| Crystal | Symmetry | System | Functional | Remark | Defect formation energy [eV] |
|---|---|---|---|---|---|
| Bi2 Ge1 Sb2 Te7 | P3m1 | neutral antimony on the bismuth site (site 2 of 2), 36-atom cell, from the pure elements | PET-OMAD-S (machine-learned potential) | doubtful: it includes the strain energy of another functional's geometry | 0.28 |
| Ca1 Pb1 Pd1 | P-62m | neutral palladium vacancy (next to 3 Ca and 6 Pb), 27-atom cell, from the pure elements | MACE-MPA-0 (machine-learned potential) | - | 1.10 |
| As4 B1 Ga3 | P-43m | neutral interstitial hydrogen, 32-atom cell, from the pure elements | SevenNet-0 (machine-learned potential) | - | 0.41 |
| NbMo3As4 | Pm | neutral Mo vacancy (site 1 of 3), under -1% of biaxial strain in the (001) plane (on the ordered crystal's own axes), 32-atom cell, from the pure elements | DFT (PBEsol) | - | 0.89 |